DFT results

Calculations on Mo3 S2 Se2 Te2 [Cm] (pressurized to 3 GPa) with rVV10 yield a cell volume per atom of 21 Å^3/atom.